DFT-r2SCAN run on D011 NiAl₃, Pt atom occupying a Ni lattice site, substitution level 1/8 finished: density of states within about 0.4 eV of the Fermi level = 0.265 states/eV per atom
r2SCAN+rVV10 run on MgCu₂Zn₄ (space group #166), (101̄1) slab, d_slab = 10.8 Å (remark: doubtful: the cells may differ in a second way, such as a distortion that only some of them made, so their differences needn't come from the stated change) finished: density of states within about 0.2 eV of the Fermi level = 0.283 states/eV per atom
SOGGA11 run on Sr₃Zn₃CdIn₂Ga₆ (space group #5) (remark: doubtful: it includes the strain energy of another functional's geometry) finished: energy of mixing from SrZnInGa2 and SrZnCdGa2 in the Imm2 structure = 0.922 meV/atom
DFT-PBEsol run on Zr₁₂AgAl₃ (space group #123), neutral Al-on-Zr antisite defect (site 5 of 5), 32-atom supercell, referenced to the pure elements finished: formation energy = -0.01 eV
MACE-MPA-0 (machine-learned potential) run on Sr₂SiO₄ (space group #70) finished: bulk modulus = 84 GPa
PBEsol+D3(BJ) run on BaSrAgSb (space group #216), neutral Ba monovacancy, 32-site supercell finished: theoretical widest gap near the Fermi level = 0.240 eV, theoretical gap between filled and empty levels = 0.000 eV
DFT-r2SCAN run on ZrNi₂Si₂ (space group #139), Mn atom occupying a Ni lattice site, substitution level 1/10 finished: lattice constant a = 3.750 Å, lattice constant c = 9.664 Å, mean distance from the doped site to its 4 nearest neighbours = 2.257 Å, change in volume per atom = 0.241 %
AM05 run on Ti₂Pt₂NiCuAl₂ (space group #115), Ga atom occupying a Cu lattice site, substitution level 1/4 finished: density of states within about 0.4 eV of the Fermi level = 0.604 states/eV per atom